Calculated properties

($\bar{1}$11)-oriented monoclinic HfO$_2$ with a hydroxylated surface holding 2.3 terminal OH, 2.3 bridged OH and 2.3 H$_2$O per square nanometre, O atom (bonded to Ru, and to Hf of the surface) of intact adsorbed RuO4, coverage 0.76 per nm² by r2SCAN+rVV10 (remark: a bond of the surface opens) => r(O-Ru) 1.81 Å, adsorbate–substrate bond distance d(O–Hf) 2.19 Å, z − z(top heavy atom of the adsorbate-free surface) 0.2 Å